| Crystal | Functional | Remark | Mixing enthalpy (reference states: Al and Ti, both in space group Fm3̄m) [meV/atom] |
|---|---|---|---|
| cubic titanium trialuminide | PET-OMAD-S (machine-learned potential) | doubtful: the cell and its end members may not have kept one structure | -386.8 |